Calculated properties

According to PET-OMAD-S (machine-learned potential), Pt₆SiGe₃ (No. 12) ([100] axis strained uniaxially by +1.6%) has an energy relative to the unstrained cell of 1.539 meV/atom and a uniaxial stress, positive in tension of 2.004 GPa.